Calculated properties

Compound & Case & Functional & Remark & Result \\
\hline
Pnma Sr3SiO(100) on F-43m CdS(110) & - & r2SCAN+rVV10 with HSE06 band edges & - & band offset VBM(Sr3SiO) − VBM(CdS) 1.80 eV; band offset CBM(Sr3SiO) − CBM(CdS) 0.37 eV \\
Rb2PtCl6(110) (Fm-3m) covered by V2C(110) (Pbcn) & - & r2SCAN+rVV10 & - & closest atomic contact across the interface 2.41 Å; interface dipole potential -1.56 eV \\
RuZn3 on 4H-SiC(0001) & - & r2SCAN & - & γ_int 1.31 J/m2 \\
TiSi2(010) (Fddd) covered by CoGe(110) (C2/m) & - & r2SCAN+rVV10 & - & work of separation W_sep 3.85 J/m2; closest atomic contact across the interface 2.24 Å; CPD 0.53 eV \\
P21/m ZrSe3(001) on I-42d ZnGeP2(110) & - & r2SCAN+rVV10 & - & work of separation W_sep 0.34 J/m2; closest atomic contact across the interface 3.09 Å; interface dipole potential -0.50 eV \\
4H-SiC/Ga0.9Sr0.1O1.45 interface & - & r2SCAN & a learned potential made the glass & insulator density 4.757 g/cm³; electronic dielectric constant of the gate insulator 3.257 \\
Ag(001) on BAs(110) (zinc blende structure) & - & r2SCAN+rVV10 & - & interfacial separation 2.17 Å \\
SrPd2(111) (Fd-3m) covered by PdCoO2(0001) (R-3m) & - & r2SCAN+rVV10 & - & work of separation W_sep 3.43 J/m2; closest atomic contact across the interface 2.07 Å; CPD 4.99 eV \\
Rh3Se8 on top of β-Ga2O3(-201) & - & r2SCAN & - & γ_int 1.39 J/m2 \\
NiAl(110) on top of TaB(111) & - & r2SCAN+rVV10 & - & work of separation W_sep 3.74 J/m2; metal–substrate work of adhesion Wa (not exceeding 2σ_metal) 3.74 J/m2; contact angle θ 30 deg; interfacial separation 1.70 Å \\
single-layer α-In2Se3 (tetrahedral In down) supported on Mo(111) & - & r2SCAN+rVV10 & the sheet didn't stay whole & work per unit area to rigidly separate the interface 4.866 J/m2; interfacial spacing 1.344 Å; contact work function 4.135 eV; ΔE_vac on adding the sheet 1.296 eV \\
interfacial Sc_Ti in the C49-TiSi2(021)/Si(110) contact & 0.6×10¹⁴ atoms/cm² & r2SCAN & an idealized interface; this method failed its lab check & change in n-type Schottky barrier height (doped − undoped) 0.00 eV \\
InAs0.4375P0.5625/In0.75Ga0.25As0.5P0.5 heterojunction, (001) orientation, at the in-plane lattice constant of InP & - & HSE06 with spin–orbit coupling & - & band offset CBM(In0.75Ga0.25As0.5P0.5) − CBM(InAs0.4375P0.5625) 0.021 eV; band offset VBM(InAs0.4375P0.5625) − VBM(In0.75Ga0.25As0.5P0.5) 0.043 eV; calculated band gap of InAs0.4375P0.5625 0.896 eV; calculated band gap of In0.75Ga0.25As0.5P0.5 0.960 eV \\
SrHf0.25Ge0.75O3/SrGeO3 heterojunction, (001) orientation, at the in-plane lattice constant of SrHf0.25Ge0.75O3 & - & a dielectric-dependent hybrid with spin–orbit coupling & this method failed a lab check: barrier for electrons & band offset CBM(SrGeO3) − CBM(SrHf0.25Ge0.75O3) -2.195 eV \\
crystalline Mo3Ir on amorphous HfO2 with 2 O/nm² between them & - & r2SCAN & a learned potential made the glass; this method failed its lab check & effective metal work function 4.325 eV \\
Ca3Ti2O7(100) (Cmc21) covered by NbAu2(11-20) (P6/mmm) & - & r2SCAN+rVV10 & - & closest atomic contact across the interface 1.91 Å; interface dipole potential 2.99 eV \\